DFT results

1. O vacancy (V_O) in an MIM stack of amorphous HfO₂ with TiN(001) electrodes, 5.2 more O atoms/nm², 9.7 Å from the electrode's outer plane at interface 1, in the amorphous HfO2, at a site bonded to 4 Hf, 8.6×10¹³ per cm²: DFT-r2SCAN (remark: one site in one model; only metastable here) defect charge state in electronic equilibrium with the electrode 2 e, number of electrons donated to the metal gate by the defect, Bader partitioning 0.65, shortest Hf···Hf distance across the vacancy site 3.37 angstrom